DFT results

Within PBE0-D3(BJ)//ωB97X-D3(BJ), gaseous Ni(SiHCl2)Cl is found to have an E(triplet) − E(singlet) of 17.2 kJ mol⁻¹.

gaseous IrO(EtCp)(CO) was studied in PBE0-D3(BJ)//ωB97X-D3(BJ) (remark: strong spin-orbit coupling is left out), where its E(triplet) − E(singlet) equals 30.6 kJ mol⁻¹.